{"compound": "CoSi2 on Si, type B, Cu first, doped to 3 × 10²⁰ cm⁻³", "method": "GGA-PBEsol", "work of separation per unit area [J m-2]": 2.60}
{"compound": "Sc3Si5/Si interface with 1/3 ML Al in plane 1 and a doping concentration of 3 × 10²⁰ cm⁻³", "method": "GGA-PBEsol", "work of separation per unit area [J m-2]": 2.79, "Fermi level depth in the slab's bands [eV]": 0.00}
{"compound": "HfN electrode on a bilayer dielectric of 2.6-nm-thick HfO2 and 0.4-nm-thick SiO2 with 2 nitrogen atom(s) in the oxygen plane", "method": "GGA-PBEsol", "work of separation per unit area [J m-2]": 6.06}
{"compound": "TiN on 2.61 nm HfO2 and 0.4 nm SiO2, oxygen plane with 2 N, contact plane with 4 Ir", "method": "PBEsol rigid separation", "work of separation per unit area [J m-2]": 5.12}
{"compound": "MoC on the HfO2/SiO2 bilayer dielectric (2.2 nm/1 nm) with 4 tantalum atom(s) at the contact plane and 2 yttrium atom(s) at the cap plane", "method": "GGA-PBE", "work of separation per unit area [J m-2]": 4.95}